DFT results

C20H14F4N4O2 (P-1) by HSE06 → calculated bandgap 4.57 eV
BiMg30VO32 (P4/mmm) by r2SCAN+U → calculated bandgap 0.53 eV
Mn3NaRb4Br12 (Im-3m) by HSE06 → calculated bandgap 0.00 eV
K2C4O2S2·2H2O (P21/c) by HSE06 → calculated bandgap 1.98 eV
Cr2AlScO6 (R3) by HSE06 → calculated bandgap 4.42 eV
Co13La (Fm-3c) by r2SCAN → calculated bandgap 0.00 eV
ZrCrCuS4 (P2/m) by HSE06 → calculated bandgap 0.89 eV
Ga4NiMgO8 (R3m) by HSE06 → calculated bandgap 3.28 eV
BiSbAs (C2/m) by HSE06 → calculated bandgap 0.00 eV
InSr2GeSe5 (Cmc21) by HSE06 → calculated bandgap 0.00 eV
Co3NiNaO8 (C2/m) by r2SCAN+U → calculated bandgap 1.64 eV
RuAlCa2O6 (C2/m) by HSE06 → calculated bandgap 2.51 eV
UNaRb2Cl8 (P2/m) by HSE06 → calculated bandgap 2.29 eV
AlZnPdSc (F-43m) by HSE06 → calculated bandgap 0.00 eV
GaCa3As3 (P63/m) by HSE06 → calculated bandgap 1.76 eV
Pd9Ti2Ca (P4/mmm) by r2SCAN → calculated bandgap 0.00 eV
BaP5 (P21/m) by HSE06 → calculated bandgap 0.00 eV
Pt5Ni2B4 (C2/m) by r2SCAN → calculated bandgap 0.00 eV
Cu3Sr (P63/mmc) by r2SCAN → calculated bandgap 0.00 eV
KNpSnBr6 (P-31c) by HSE06 → calculated bandgap 3.73 eV
PtFe3As8 (P2/m) by HSE06 → calculated bandgap 0.00 eV
PaGa2NaCl8 (P2/m) by HSE06 → calculated bandgap 1.85 eV
BaLi2Se2 (I4/mmm) by HSE06 → calculated bandgap 2.59 eV
MnAgTe2 (P1) by HSE06 → calculated bandgap 0.00 eV
Zn2SeS (R3m) by HSE06 → calculated bandgap 2.62 eV
MoVNbTi (F-43m) by r2SCAN → calculated bandgap 0.00 eV
Mn2PO4Cl (Pna21) by HSE06 → calculated bandgap 5.15 eV
CrMnN2 (I-42d) by HSE06 → calculated bandgap 0.06 eV
NiCu2Rb3Cl9 (P-3m1) by r2SCAN+U → calculated bandgap 0.00 eV
PaMnSbO6 (P-31c) by HSE06 → calculated bandgap 3.96 eV
Ir3TaZr2 (Immm) by r2SCAN → calculated bandgap 0.00 eV
CoLa3Si3 (C2/m) by HSE06 → calculated bandgap 0.00 eV